Computed values

Task: estimate the r2SCAN-D4/SMD//B3LYP-D4 result for the aqueous oxidation of the Si-H bond of Si(CH3)3-H (a cluster model of hydrogen-rich SiC or SiCO) by HO2⁻ (3 further explicit waters, etchant at 1 mol/L, a second alternative to the lowest path found, multistep oxidation) (remark: this method missed its lab check).
Answer: Δ‡G at 25 °C (greatest increase from the reactants or any preceding local minimum) 76.8 kJ/mol

Task: estimate the r2SCAN+rVV10//rev-vdW-DF2 result for CH3CHCHCH2 adsorbed on Rh(100) (remark: the same calculation in rev-vdW-DF2 missed its lab check).
Answer: formation energy w.r.t. CH4(g) + H2(g) 2.10 eV

Task: estimate the r2SCAN meta-GGA result for Cu on Si's site at the Si core of the basal 90° Shockley partial in SiC (P63mc) (4H polytype, Burgers vector 1/3⟨1-100⟩, line along ⟨11-20⟩, glide plane (0001), core structure: glide set, with the single-period reconstruction, one defect per 12.3 Å of line) (remark: not checked against measurements).
Answer: charge transition level ε(+1/0) at the dislocation core, relative to the bulk VBM 0.86 eV, charge transition level ε(0/-1) at the dislocation core, relative to the bulk VBM 1.10 eV, Fermi level above the bulk VBM at which the defect in the bulk changes between charge states +1 and 0 0.02 eV, Fermi level above the bulk VBM at which the defect in the bulk changes between charge states 0 and -1 0.97 eV, Fermi level above the bulk VBM at which the defect in the bulk changes between charge states -1 and -2 1.63 eV and Fermi level above the bulk VBM at which the defect in the bulk changes between charge states -2 and -3 2.35 eV

Q: What does LDA on r2SCAN+rVV10 geometries give for ferroelectric orthorhombic (Pca2_1) Hf0.5Zr0.5O2(111) sandwiched between short-circuited Pt(111) electrodes (6 cation planes thick, ordered alloy, fcc Pt strained to fit the film, abrupt single-domain model, polarization counted from cubic fluorite, polarized from bottom to top, with one O vacancy just above cation plane 5 from the bottom (by its place in the cubic fluorite), on a site that is threefold in the bulk, one per 45 Å², neutral cell) (remark: not checked against measurements; an electrode reconstructed; the vacancy moved to another sort of site, and these values are for that one)?
A: The uncorrected vacancy formation energy referenced to O2 at 0 K is 3.36 eV.

Q: What does r2SCAN+rVV10//rev-vdW-DF2 give for gaseous GaC12H33OSi3 in the saturated vapor over solid Ga2(C4H11OSi)2(CH2SiMe3)4 (C4H11OSi has SMILES C[Si](C)(C)C[O-], CH2SiMe3 has SMILES C[Si](C)(C)[CH2-]) (molecular crystal, space group P-1, 2 formula units per primitive cell) (remark: the same calculation in rev-vdW-DF2 missed its lab check on differences between like compounds; melting and decomposition are ignored)?
A: The gas-phase mole fraction at the 1 Torr saturation temperature is 0.00064.

Q: What does rev-vdW-DF2 give for the reaction Al(CH3CH(CH2)CH3)2* → Al(CH3CH(CH2)CH3)* + CH3CH(CH2)CH3* on Al/Cu-terminated η2-CuAl(001) (axes b < c < a) (remark: this method puts whole depositions too far uphill)?
A: The ΔrE for separately adsorbed species is -0.25 eV.

Q: What does HSE06 hybrid DFT give for the F_O-Hf_Ge associate in alpha-quartz germanium oxide (charge 0, spin 1/2, about C1 symmetry, nucleus: Ge with 3 O at 1.75 to 1.77 Å, with the most spin) (remark: this charge is never the stable one; the isotropic part lacks core polarization)?
A: The ⁷³Ge principal hyperfine coupling constant of smallest magnitude is -518 MHz, the intermediate-magnitude principal value of the ⁷³Ge hyperfine tensor is -519 MHz and the germanium-73 hyperfine interaction along the principal axis of strongest coupling is -576 MHz.

Q: What does transition-state theory on r2SCAN+rVV10 give for the reaction SiH(NMe2)3 → SiH(NMe2)2* + NMe2* (dissociative adsorption) on clean amorphous InGaZnO4 surface (1.16 nm² cell) (remark: this method missed its lab check on barriers; a higher saddle may lie on the way; one patch of a glass that a learned potential made)?
A: The base-10 log of the elementary-step rate constant, in s⁻¹, from the adsorbed initial state at 100 °C is -4.0, the base-10 log of the elementary-step rate constant, in s⁻¹, from the adsorbed initial state at 200 °C is -0.5, the base-10 log of the elementary-step rate constant, in s⁻¹, from the adsorbed initial state at 300 °C is 1.8 and the base-10 log of the elementary-step rate constant, in s⁻¹, from the adsorbed initial state at 400 °C is 3.4.